Calculated properties

crystal & space group & case & measured & functional & remark & result \\
\hline
Y6Hf12Ga4N9 & C2/m & - & - & DFT (PBEsol) & - & bulk modulus B 155 GPa \\
SnGeO2F4 (001) & P-1, triclinic & - & - & band alignment in G0W0 (on r2SCAN's bands) & - & ionization energy (G0W0) 12.45 eV; G0W0 electron affinity of the most stable surface 6.46 eV \\
Ru2Ir3B3 (10-10) & P6_3/mmc, hexagonal & - & - & r2SCAN meta-GGA & - & electron work function 5.1 eV \\
Ti2Ru2Pt2Al & I4/mmm, tetragonal & - & - & r2SCAN meta-GGA & - & net magnetization 0.0 μB per atom \\
Y2GeO5 & C2/c, monoclinic & carriers: electrons & - & HSE06 hybrid DFT & - & smallest HSE06 direct gap between the first and second conduction bands near the band edge (up to 5 eV) 1.16 eV \\
Zr(CN2)2 & P4_2/mnm, tetragonal & - & - & r2SCAN meta-GGA & - & energy relative to competing phases 96 meV/atom \\
LaSn & Cmcm, orthorhombic & - & - & r2SCAN meta-GGA & - & net magnetization 0.0 μB per atom \\
YCuO2 & P2_1/m, monoclinic & - & - & r2SCAN+U & - & average volume per atom 16 Å^3/atom \\
MgNiIr5CdB2 (201) & P2/m, monoclinic & - & - & r2SCAN meta-GGA & - & surface energy per unit area 1.9 J/m^2 \\
LuAlO3 & Pnma, orthorhombic & silicon-for-aluminum substitution & - & r2SCAN, against HSE06's band edges & - & defect donor level below the conduction band edge 1.14 eV; acceptor level position above Ev 6.62 eV; ionisation energy of the defect's deepest level with respect to the closer band edge 1.14 eV \\
Cd3Zn7Al4Se15 & P1, triclinic & - & - & HSE06 hybrid DFT & - & calculated energy band gap 2.5 eV \\
YBiThTe2 & R3m, rhombohedral & neutral vacant tellurium site, Te-rich limit & - & r2SCAN+D4 & - & formation enthalpy 3.3 eV \\
SrZrN2 (001) & P4/nmm, tetragonal & - & - & r2SCAN meta-GGA & - & E_vac − E_VBM 2.7 eV \\
FeGa3O6 & P-1, triclinic & - & - & r2SCAN+U & - & E_form -2.0 eV/atom \\
Mn3In3SnSbO12 & R3, rhombohedral & - & - & r2SCAN+U & - & E_form -1.9 eV/atom \\
Ag9Au2Sb & C2/m, monoclinic & - & - & r2SCAN meta-GGA & - & calculated energy band gap 0.0 eV \\
WMoO6 & Pc & - & - & r2SCAN meta-GGA & - & bulk modulus B 43 GPa \\
Ag2Nb3O7F3 & Cc, monoclinic & - & - & r2SCAN+rVV10 & - & volumetric mass density 5.41 g/cm3; energy relative to competing phases -4 meV/atom; cohesive energy of the solid 5.80 eV/atom \\
LiMg5Ti12O30 (010) & Amm2, orthorhombic & - & - & r2SCAN meta-GGA & - & surface energy per unit area 0.9 J/m^2 \\
GdAg24InAl6F48 & P1, triclinic & - & - & r2SCAN meta-GGA & the magnetic order is undecided & largest atom-resolved magnetic moment 6.86 μ_B; saturation magnetisation μ_0M_s 0.08 T; energy gain of the FM state over the most stable alternative spin configuration 0.0 meV per magnetic atom \\
CuRhVO6 & P-42_1m, tetragonal & - & - & r2SCAN meta-GGA & - & average volume per atom 10 Å^3/atom \\
Nb2O5 & Pmmn, orthorhombic & - & Nb2O5 (phase not stated): formation enthalpy = -455.2 kcal/mol, or -2.82 eV/atom (298 K, combustion calorimetry) & r2SCAN+rVV10 & - & E_form -2.9 eV/atom \\
Hf9Ta7N24 (0001) & R-3, rhombohedral & - & - & r2SCAN meta-GGA & - & electron work function 5.6 eV \\
Ba2Rh2Al & Immm, orthorhombic & - & - & r2SCAN meta-GGA & - & volumetric mass density 6.57 g/cm3; energy relative to competing phases 159 meV/atom; cohesive energy of the solid 4.15 eV/atom; density of states at the Fermi level 0.48 per eV per atom \\